Calculated properties

CuSc₅S₄ in C2/m, #12 by DFT (r2SCAN) => interband ε2 (3 eV) 4.1, interband ε2 (5 eV) 6.3
TlTbTe₂ in R-3m, #166 by r2SCAN+rVV10 => shear modulus 22.1 GPa, Young's modulus 55.1 GPa, Poisson ratio 0.25, density 7.52 g/cm³, hydrostatic bulk modulus 36.2 GPa, universal anisotropy index 1.4; vs expt.: density = 7.31 g/cm³ (α-NaFeO2 type, X-ray density)